First-principles data

At the HSE06+D3 level, Ge2H6Zn (P21/c) shows a computed band-gap energy of 3.57 eV.